Computed values

monoclinic HfZr6Ti5Fe2Se4 (space group Cm) by DFT-r2SCAN => V/N 17.8 Å³ per atom